{"formula": "IrSi", "sg": "Pnma", "case": "interstitial Cl, most stable site, Cl taken from Cl2 gas", "xc": "PBEsol on rescaled r²SCAN geometries", "remark": "not checked against measurements; the small cell strains the interstitial, raising its energy", "solution energy without ZPE correction [eV]": 4.58, "energy of dissolution (r2SCAN ZPVE included) [eV]": 4.62}
{"formula": "cubic AlNi", "sg": "#221", "case": "La at the Al position (La_{Al})", "xc": "PBEsol on r²SCAN geometries", "remark": "not checked against measurements", "defect formation energy of dissolved La, chemical potentials fixed by bulk La and bulk Al [eV]": 3.71}
{"formula": "trigonal V2N", "sg": "#162", "case": "Ir at the vanadium position (Ir_{V}), Δμi ≤ 0 and vacancy E_f ≥ 0 as the only bounds on the rich limits, no limits from other compounds", "xc": "r2SCAN", "remark": "not checked against measurements", "solution energy of Ir under V-rich conditions, relative to bulk Ir [eV]": 2.79, "solution energy of Ir under N-rich conditions, relative to bulk Ir [eV]": 1.14}
{"formula": "RhAl", "sg": "Pm-3m", "case": "W on Al's site, rich limits set by the pure elements or spontaneous vacancies, ignoring other compounds", "xc": "PBEsol on r²SCAN geometries", "remark": "not checked against measurements", "solution energy of W under Rh-rich conditions, relative to bulk W [eV]": 1.59, "solution energy of W under Al-rich conditions, relative to bulk W [eV]": 3.52}
{"formula": "LaAlO3 in the amorphous state", "case": "one N2 molecule, site of lowest insertion energy in one supercell, nearest atom of the unperturbed glass 2.43 Å from its center, tightest contact N–O 2.57 Å", "xc": "rev-vdW-DF2 on r²SCAN+rVV10 geometries", "remark": "not checked against measurements; a learned potential made the glass; bonds of the glass change", "gas insertion energy E_ins (w.r.t. the free gas, negative for binding) [eV]": 1.21}
{"formula": "WN", "sg": "Pm-3m", "case": "Be on N's site", "xc": "PBEsol on r²SCAN geometries", "remark": "not checked against measurements", "Be impurity formation energy, referenced to bulk Be and N2 [eV]": 1.99}
{"formula": "amorphous MgAl2O4", "case": "one He atom, at one cell's lowest site, centred 2.67 Å from the nearest atom of the undisturbed glass, closest contact He to O 2.69 Å", "xc": "r²SCAN+rVV10", "remark": "not checked against measurements; a learned potential made the glass", "gas insertion energy E_ins (w.r.t. the free gas, negative for binding) [eV]": 0.03, "vibrational zero-point contribution to the solution energy E_sol [eV]": 0.04}
{"formula": "tetragonal MoSi2", "sg": "#139", "case": "sulfur trapped by the silicon vacancy, S coordinated by 5 Mo and 9 Si, vacancy formation energy included, S referenced to S2 gas and removed Si to elemental Si", "xc": "PBEsol on rescaled r²SCAN geometries", "remark": "not checked against measurements; vacancy energies converge slowly with the cell's size in this crystal", "solution energy without ZPE correction [eV]": 0.62, "energy of dissolution (r2SCAN ZPVE included) [eV]": 0.66}
{"formula": "interstitial W in a-C:H (36 at.% H)", "case": "defect charge +1, EF at mid-gap, mean over cells (lowest-energy site in each)", "xc": "HSE06 on r²SCAN geometries", "remark": "not checked against measurements; the glass is a bond-switching model; the glass settled further in some cells", "insertion energy relative to an isolated W atom [eV]": -3.36}
{"formula": "cubic Al2Au", "sg": "#225", "case": "Be at the Al position (Be_{Al}), Δμi ≤ 0 and vacancy E_f ≥ 0 as the only bounds on the rich limits, no limits from other compounds", "xc": "r2SCAN", "remark": "not checked against measurements", "solution energy of Be under Au-rich conditions, relative to bulk Be [eV]": 0.31, "solution energy of Be under Al-rich conditions, relative to bulk Be [eV]": 1.03}
{"formula": "trigonal Al3Ni2", "sg": "#164", "case": "Rh at the Ni position (Rh_{Ni}), Δμi ≤ 0 and vacancy E_f ≥ 0 as the only bounds on the rich limits, no limits from other compounds", "xc": "PBEsol on r²SCAN geometries", "remark": "not checked against measurements", "solution energy of Rh under Ni-rich conditions, relative to bulk Rh [eV]": -0.41, "solution energy of Rh under Al-rich conditions, relative to bulk Rh [eV]": -1.96}
{"formula": "amorphous SiO_x network with stoichiometry x = 1.75 (represented by Si40O70)", "case": "one NH3 molecule, site of lowest insertion energy in one supercell, nearest atom of the unperturbed glass 2.4 Å from its center, tightest contact N–Si 2.04 Å", "xc": "r²SCAN on r²SCAN+rVV10 geometries", "remark": "not checked against measurements; the glass is a bond-switching model", "gas insertion energy E_ins (w.r.t. the free gas, negative for binding) [eV]": -0.49}
{"formula": "orthorhombic NiSi", "sg": "#62", "case": "vanadium at the Ni position, Δμi ≤ 0 and vacancy E_f ≥ 0 as the only bounds on the rich limits, no limits from other compounds", "xc": "optB86b-vdW on r²SCAN geometries", "remark": "not checked against measurements", "solution energy of V under Ni-rich conditions, relative to bulk V [eV]": 1.19, "solution energy of V under Si-rich conditions, relative to bulk V [eV]": 0.20}
{"formula": "PtAl2", "sg": "Fm-3m", "case": "Ge on Al's site, rich limits set by the pure elements or spontaneous vacancies, ignoring other compounds", "xc": "RPBE on r²SCAN geometries", "remark": "not checked against measurements", "solution energy of Ge under Pt-rich conditions, relative to bulk Ge [eV]": -0.60, "solution energy of Ge under Al-rich conditions, relative to bulk Ge [eV]": 0.72}
{"formula": "hexagonal AlV2C", "sg": "#194", "case": "nitrogen trapped by the aluminum vacancy, N coordinated by 2 Al and 2 V, vacancy formation energy included, N referenced to N2 gas and removed Al to elemental Al", "xc": "r2SCAN", "remark": "not checked against measurements", "solution energy without ZPE correction [eV]": 2.03, "zero-point-corrected energy of solution ΔE_sol [eV]": 2.04}
{"formula": "extra Y atom in OSG (SiCOH) with a CH3:Si ratio of 1:3", "case": "defect charge +1, EF at mid-gap, mean over cells (lowest-energy site in each)", "xc": "r2SCAN", "remark": "not checked against measurements; the glass is a bond-switching model", "insertion energy relative to bulk Y [eV]": -0.92, "insertion energy relative to an isolated Y atom [eV]": -5.03}